Calculated properties

- Ag4Zn2InGa (Cmmm): DFT-r2SCAN (remark: without LO-TO splitting) maximum zone-center phonon frequency (no LO-TO splitting) 171 cm⁻¹
- Ga2S2Se (Cc): Hartree-Fock (remark: without LO-TO splitting) maximum zone-center phonon frequency (no LO-TO splitting) 428 cm⁻¹
- TaMoAuPt (Pmmm): MN12-SX density of states within about 0.2 eV of the Fermi energy 0.480 states/eV per atom, Fermi velocity averaged over the Fermi surface 5.363 10⁵ m/s
- AuIn3P2Te2 (P-4m2): HISS+SOC electron effective mass m* 0.05 m_0
- Sn3SiGe4 (Pmm2), at 6 GPa: GFN1-xTB (tight binding) minimum optical phonon frequency ω_min at the Γ point (imaginary modes negative) -48.09 cm⁻¹
- La3Bi6SbAs2 (C2/m), -1% isotropic strain within the (010) plane: optB88-vdW density of states within about 0.4 eV of the Fermi energy 0.573 states/eV per atom
- Rb4TeHI (I4mm): PBEsol+D3(BJ) atomic volume 37 Å^3/atom
- Ta2SiC (P63/mmc): DFT-HSE06 E_f -0.6 eV/atom
- Ga3BP4 (Cm): DFT-r2SCAN crystallographic density Dx 3.982 g/cm^3, average nearest-neighbor distance ⟨dNN⟩ 2.176 Å, lattice parameter a 13.71 Å, cell parameter along the b axis 3.672 Å, lattice parameter c 6.402 Å, ∠(a, c) of the conventional cell 117.2 °
- RbNaMg2As2 (P4mm): DFT-r2SCAN electron effective mass m* 0.17 m_0
- Rh2In3 (P-3m1), under uniaxial strain of -0.8% in the [0001] direction: DFT-HSE06 (remark: without LO-TO splitting) maximum zone-center phonon frequency (no LO-TO splitting) 199 cm⁻¹
- NaAu3ZrSe4 (P-43m): DFT-r2SCAN E_f -0.7 eV/atom